First-principles data

r2SCAN+U gives copper chromite (I41/amd) a r2SCAN+U BTE phonon MFP at 50% thermal conductivity accumulation at 300 K of 22.7 nm, a 4-phonon to total scattering rate ratio τ_4ph⁻¹/τ_tot⁻¹ for heat-carrying modes (phonon BTE, r2SCAN+U, 300 K) of 9.5 % and a ratio of polycrystalline (50 nm grains) to single-crystal lattice thermal conductivity at 300 K in r2SCAN+U of 58.1 %. r2SCAN+U predicts that ZnTiV(PO4)3 (R3c) has a r2SCAN+U BTE phonon MFP at 50% thermal conductivity accumulation at 300 K of 8.7 nm and a 4-phonon to total scattering rate ratio τ_4ph⁻¹/τ_tot⁻¹ for heat-carrying modes (phonon BTE, r2SCAN+U, 300 K) of 18.8 %. r2SCAN+U predicts that Gd2Mo3O12 (C2/c) has a r2SCAN+U BTE phonon MFP at 50% thermal conductivity accumulation at 300 K of 4.3 nm and a 4-phonon to total scattering rate ratio τ_4ph⁻¹/τ_tot⁻¹ for heat-carrying modes (phonon BTE, r2SCAN+U, 300 K) of 19.0 %. r2SCAN+U gives copper(II) chromate (P-1) a r2SCAN+U BTE phonon MFP at 50% thermal conductivity accumulation at 300 K of 19.8 nm and a 4-phonon to total scattering rate ratio τ_4ph⁻¹/τ_tot⁻¹ for heat-carrying modes (phonon BTE, r2SCAN+U, 300 K) of 13.9 %. r2SCAN+U predicts that HoCrTeO6 (P-31c) has a r2SCAN+U BTE phonon MFP at 50% thermal conductivity accumulation at 300 K of 59.4 nm and a 4-phonon to total scattering rate ratio τ_4ph⁻¹/τ_tot⁻¹ for heat-carrying modes (phonon BTE, r2SCAN+U, 300 K) of 3.8 %. r2SCAN+U gives BaCu(AsO4)F (P212121) a r2SCAN+U BTE phonon MFP at 50% thermal conductivity accumulation at 300 K of 18.9 nm and a 4-phonon to total scattering rate ratio τ_4ph⁻¹/τ_tot⁻¹ for heat-carrying modes (phonon BTE, r2SCAN+U, 300 K) of 13.3 %. r2SCAN+U predicts that olivine-type CaCoGeO4 has a r2SCAN+U BTE phonon MFP at 50% thermal conductivity accumulation at 300 K of 43.1 nm and a 4-phonon to total scattering rate ratio τ_4ph⁻¹/τ_tot⁻¹ for heat-carrying modes (phonon BTE, r2SCAN+U, 300 K) of 4.4 %. r2SCAN+U gives K2Cu3Ge5O14 (P-1) a r2SCAN+U BTE phonon MFP at 50% thermal conductivity accumulation at 300 K of 19.2 nm and a 4-phonon to total scattering rate ratio τ_4ph⁻¹/τ_tot⁻¹ for heat-carrying modes (phonon BTE, r2SCAN+U, 300 K) of 17.3 %. r2SCAN+U predicts that copper(III) oxide (R-3c) has a r2SCAN+U BTE phonon MFP at 50% thermal conductivity accumulation at 300 K of 95.6 nm and a 4-phonon to total scattering rate ratio τ_4ph⁻¹/τ_tot⁻¹ for heat-carrying modes (phonon BTE, r2SCAN+U, 300 K) of 3.0 %. r2SCAN+U gives CaNiGe2O6 (C2/c) a r2SCAN+U BTE phonon MFP at 50% thermal conductivity accumulation at 300 K of 27.0 nm, a 4-phonon to total scattering rate ratio τ_4ph⁻¹/τ_tot⁻¹ for heat-carrying modes (phonon BTE, r2SCAN+U, 300 K) of 6.7 % and a ratio of polycrystalline (50 nm grains) to single-crystal lattice thermal conductivity at 300 K in r2SCAN+U of 63.1 %. r2SCAN+U gives manganese dioxide (I4/m) a r2SCAN+U BTE phonon MFP at 50% thermal conductivity accumulation at 300 K of 143.0 nm and a 4-phonon to total scattering rate ratio τ_4ph⁻¹/τ_tot⁻¹ for heat-carrying modes (phonon BTE, r2SCAN+U, 300 K) of 2.5 %. r2SCAN+U gives copper niobate (Pbcn) a r2SCAN+U BTE phonon MFP at 50% thermal conductivity accumulation at 300 K of 19.6 nm and a 4-phonon to total scattering rate ratio τ_4ph⁻¹/τ_tot⁻¹ for heat-carrying modes (phonon BTE, r2SCAN+U, 300 K) of 6.9 %. r2SCAN+U predicts that GaV3O8 (Cm) has a r2SCAN+U BTE phonon MFP at 50% thermal conductivity accumulation at 300 K of 11.4 nm and a 4-phonon to total scattering rate ratio τ_4ph⁻¹/τ_tot⁻¹ for heat-carrying modes (phonon BTE, r2SCAN+U, 300 K) of 12.2 %. r2SCAN+U predicts that α-copper(II) iodate has a r2SCAN+U BTE phonon MFP at 50% thermal conductivity accumulation at 300 K of 15.3 nm, a 4-phonon to total scattering rate ratio τ_4ph⁻¹/τ_tot⁻¹ for heat-carrying modes (phonon BTE, r2SCAN+U, 300 K) of 13.0 % and a ratio of polycrystalline (50 nm grains) to single-crystal lattice thermal conductivity at 300 K in r2SCAN+U of 75 %. r2SCAN+U gives CrTaO4 (C2/m) a r2SCAN+U BTE phonon MFP at 50% thermal conductivity accumulation at 300 K of 117.5 nm and a 4-phonon to total scattering rate ratio τ_4ph⁻¹/τ_tot⁻¹ for heat-carrying modes (phonon BTE, r2SCAN+U, 300 K) of 3.2 %. r2SCAN+U predicts that Pr2CuFeO6 (P21/c) has a r2SCAN+U BTE phonon MFP at 50% thermal conductivity accumulation at 300 K of 47.3 nm and a 4-phonon to total scattering rate ratio τ_4ph⁻¹/τ_tot⁻¹ for heat-carrying modes (phonon BTE, r2SCAN+U, 300 K) of 4.3 %.